1. YSc3O6 (space group Ia-3, #206): r2SCANh, of the electrons alone, at long wavelengths birefringence 0.000, n 1.987
2. Mg5ZnO6 (space group C2/m): r2SCAN, of the electrons alone, at long wavelengths birefringence 0.001, n 1.798
3. Ni2FeSbO6 (space group R3): HSE06, on the structure from r2SCAN+U, of the electrons alone, at long wavelengths birefringence 0.079, n 2.167
4. Na2MgGeO4 (space group Pc): r2SCAN, of the electrons alone, at long wavelengths birefringence 0.013, n 1.610